We ran r²SCAN on the (100) AgAl surface (space group P4/mmm, tetragonal) (film 7.1 angstroms in thickness) and found that its mean nearest-neighbour distance is 2.730 Å, its film thickness (nucleus to nucleus) is 5.531 Å and its shortest interatomic distance is 2.640 Å.
When the (010) Ag$_2$HgGeS$_3$Se surface (space group Cm, monoclinic) (film 15.9 angstroms in thickness) is calculated with DFT-LDA, the E$_{vac}$ − E$_{CBM}$ is 5.51 eV.
We ran HSEsol on a two-dimensional crystal of MnPt$_2$Se$_6$ (space group C2/m, monoclinic) (2-layer-thick film) and found that its ionisation energy is 5.60 eV.
When a neutral Al interstitial in Nb3Mo3Al2C4 (space group P3m1) (48-atom cell, from the pure elements) is calculated with PET-OMat-S (machine-learned potential) (remark: doubtful: the cells may differ in a second way, such as a distortion that only some of them made, so their differences needn't come from the stated change), the energy of formation is 1.55 eV.
When Ru substituting for V in Mg3V2O8 (space group Cmce) (1 in 4) is calculated with SCAN0, the theoretical widest band gap in the vicinity of the Fermi level is 2.922 eV, the theoretical energy gap between occupied and unoccupied states is 2.922 eV, the net spin magnetic moment per cell is 1 μB and the largest on-site spin moment is 0.656 μB. When undoped Mg3V2O8 (Cmce) is measured, the optical gap is 3.85 eV (fundamental absorption boundary, optical absorption).
We ran MACE-MPA-0 (machine-learned potential) on the (100) Cs$_3$ReO$_4$ surface (space group I$\bar{4}$2m, tetragonal) (film 6.7 angstroms in thickness) and found that its surface energy is 0.19 J/m².
We ran r²SCAN on Hf2Zn (space group I4/mmm) and found that its heat of formation is -0.20 eV per atom.
We ran HSE on PdPtGe (space group P4/nmm) and found that its average DOS within approximately ±0.4 eV of the Fermi level is 0.141 states/eV per atom.
When TaNiB (space group Cmcm, orthorhombic) is calculated with HSE12s, the theoretical band gap is 0.00 eV.
We ran optB88-vdW on Mg$_2$ZnSb$_2$ (space group P3m1, trigonal) and found that its theoretical energy gap between occupied and unoccupied states is 0.000 eV.
We ran r²SCAN on Al$_3$In$_2$P$_3$Sb$_2$ (space group Imm2, orthorhombic) and found that its average electron effective mass is 0.15 m_e.
We ran HSEsol on a Co-on-Ti substitution (CoTi) in TiS (space group P6$_3$/mmc, hexagonal) (1/18 substitution) (remark: doubtful: the cells may be in different spin or electronic states, so their differences needn't come from the stated change) and found that its net spin magnetic moment per cell is 4.922 μB.
When a neutral O interstitial in Sr3GeO (space group Imma) (30-atom cell, from the pure elements) is calculated with MACE-MPA-0+D3(BJ) (machine-learned potential), the energy of formation is -3.98 eV.
When the (0001) Ti$_4$Al$_3$ surface (space group P6$_3$/m, hexagonal) (film 4.5 angstroms in thickness) is calculated with HSE, the average DOS within approximately ±0.2 eV of the Fermi level is 0.881 states/eV per atom.
When a neutral Al monovacancy (VAl) (site 9 of 9) in InAl$_9$Sb$_{10}$ (space group P1, triclinic) (vs. pure elements, 40 atoms/cell) is calculated with AM05 (remark: doubtful: it includes the strain energy of another functional's geometry), the energy of formation is 2.19 eV.
When Ti$_4$MoNi (space group P4/mmm, tetragonal) is calculated with N12, the average DOS within approximately ±0.4 eV of the Fermi level is 1.460 states/eV per atom.